Calculated properties

Within PBE0-D3(BJ)//ωB97X-D3(BJ), gaseous CoCl2(CO)3 is found to have an energy of the quartet relative to the doublet of 26.8 kJ/mol.